{"compound": "one NH3 molecule on free-standing monolayer h-BN with a 13-atom hole of the three rings about one B, singly H-terminated at all 9 rim atoms", "method": "HSE06-D3(BJ) on r2SCAN+rVV10 geometries", "remark": "r2SCAN+rVV10 missed its lab check on the few such cases measured; partly strain, at r2SCAN+rVV10's lattice constant; only a gas that has settled in a well meets a barrier", "energy relative to the free gas (at the transition state for passing through) [eV]": -0.252}
{"compound": "one H2 molecule on suspended single-layer 1H-MoSe2 containing one Se vacancy on its upper side", "method": "HSE06-D3(BJ) on r2SCAN+rVV10 geometries", "remark": "r2SCAN+rVV10 missed its lab check on the few such cases measured; one such state, which may not be the lowest", "energy relative to the free gas (dissociated and chemisorbed) [eV]": -0.393}